First-principles data

According to DFT-PBEsol, a neutral V_{Se} center (site 1 of 3) in ZnCr2O2Se2 in Cm (28-atom simulation cell) has a total spin moment per cell of 26 μB.
According to DFT-PBE, a Sb_{Si} center (site 4 of 5) in TiSiC2 in Cm (10% Sb-doped) (remark: doubtful: the moment doesn't fit the electron count, so bands are partly filled on this k-mesh) has a total spin moment per cell of 0.667 μB and a maximum site-projected spin moment of 0.069 μB.
According to DFT-PBEsol, an O_{F} center in cubic perovskite cesium cadmium fluoride in Pm-3m (8.33% O-doped) has a total spin moment per cell of 1 μB and a maximum site-projected spin moment of 0.777 μB.
According to DFT-PBEsol, a neutral Se vacancy (5-fold site) in Ni6MnSe8 in Fm-3m (30-atom cell) (remark: doubtful) has a total spin moment per cell of 4.728 μB.
At the r²SCAN+rVV10 level, a substitutional vanadium impurity at the titanium site in ordered Zr0.5Ti0.5N in R-3m (25% V-doped) (remark: doubtful) shows a total spin moment per cell of 1.462 μB.
According to DFT-PBEsol, a neutral V_{Zn} center in K4ZnP2 in R-3m (28-atom simulation cell) (remark: doubtful) has a total spin moment per cell of 0.250 μB and a maximum site-projected spin moment of 0.041 μB.
At the DFT-PBEsol level, a neutral V_{Sc} center in ordered Sc0.5Al0.5N in P4/mmm (32-atom simulation cell) (remark: doubtful) shows a total spin moment per cell of 0.455 μB and a maximum site-projected spin moment of 0.090 μB.
According to r²SCAN+D4, a neutral Li interstitial in Cd5S2SeTe2 in Cm (30-atom cell) (remark: doubtful: the moment doesn't fit the electron count, so bands are partly filled on this k-mesh) has a total spin moment per cell of 0.555 μB and a maximum site-projected spin moment of 0.029 μB.
At the DFT-r2SCAN level, a Ge_{B} center in BaGaBO3H2 in P6_3/m (25% Ge-doped) shows a total spin moment per cell of 1 μB and a maximum site-projected spin moment of 0.236 μB.
According to r²SCAN+rVV10, an Au_{Zn} center (6-fold site) in ordered inverse spinel zinc orthotitanate (substitution level 1/8) has a total spin moment per cell of 1 μB and a maximum site-projected spin moment of 0.499 μB.
According to r²SCAN+D3(BJ), a Sb_{Se} center in Li4PbSe2I2 in P4/mmm (25% Sb-doped) has a total spin moment per cell of 1 μB and a maximum site-projected spin moment of 0.250 μB.
According to DFT-PBEsol, a N_{O} center (site 3 of 6) in MgZn5O6 in P3m1 (5.56% N-doped) has a total spin moment per cell of 0.997 μB and a maximum site-projected spin moment of 0.412 μB.
At the r²SCAN+rVV10 level, a Bi_{Te} center in ordered GaTe0.5Se0.5 in P-6m2 (substitution level 1/8) (remark: doubtful: the moment doesn't fit the electron count, so bands are partly filled on this k-mesh) shows a total spin moment per cell of 0.556 μB and a maximum site-projected spin moment of 0.214 μB.
At the DFT-HSE06 level, a Pt_{Co} center in cobalt triantimonide skutterudite (substitution level 1/8) shows a total spin moment per cell of 3 μB and a maximum site-projected spin moment of 0.974 μB.
According to DFT (LDA), a Pb_{Sb} center (site 2 of 2) in a sheet of GeSb2Te4 (GST124) (12.5% Pb-doped) (remark: doubtful) has a total spin moment per cell of 0.002 μB and a maximum site-projected spin moment of 0.000 μB.
At the DFT (LDA) level, a neutral V_{Ga} center in ordered Ga0.5Al0.5P in P3m1 (36-atom simulation cell) shows a total spin moment per cell of 1.074 μB and a maximum site-projected spin moment of 0.365 μB.
According to DFT-PBEsol, a Si_{Al} center (site 2 of 2) in InAl2P3 in P3m1 (substitution level 1/8) (remark: doubtful: the moment doesn't fit the electron count, so bands are partly filled on this k-mesh) has a total spin moment per cell of 0.547 μB and a maximum site-projected spin moment of 0.060 μB.
At the DFT-PBEsol level, a neutral V_{Ta} center (site 1 of 2) in KLiTa2O6 in C2 (30-atom simulation cell) (remark: doubtful: the moment doesn't fit the electron count, so bands are partly filled on this k-mesh) shows a total spin moment per cell of 3.426 μB and a maximum site-projected spin moment of 0.661 μB.
According to DFT-PBEsol, a C_{N} center (next to 3 Si) in ordered Ge1.5Si1.5N4 in P-6 (6.25% C-doped) has a total spin moment per cell of 0.999 μB and a maximum site-projected spin moment of 0.353 μB.
At the DFT-PBEsol level, a Sb_{Se} center in ordered MgTe0.25Se0.75 in P-43m (substitution level 1/12) shows a total spin moment per cell of 0.998 μB and a maximum site-projected spin moment of 0.238 μB.
According to DFT-r2SCAN, a neutral Ba vacancy (6-fold site) in Ba3Mn2O8 in R-3m (26-atom cell) has a total spin moment per cell of 6 μB and a maximum site-projected spin moment of 1.635 μB.
At the optB88-vdW level, a neutral V_{Br} center in rock-salt rubidium bromide in Fm-3m (32-atom simulation cell) (remark: doubtful: the moment doesn't fit the electron count, so bands are partly filled on this k-mesh) shows a total spin moment per cell of 0.750 μB and a maximum site-projected spin moment of 0.099 μB.
At the DFT-PBE level, Ge substituting for P in LiPF6 in R-3 (under +3% of biaxial strain in the (0001) plane (on the ordered crystal's own axes), 1 in 4) shows a total spin moment per cell of 0.998 μB and a maximum site-projected spin moment of 0.105 μB.
According to vdW-DF, a neutral N vacancy (site 1 of 2) in Li16Nb2N8O in R-3 (27-atom cell) has a total spin moment per cell of 1 μB and a maximum site-projected spin moment of 0.446 μB.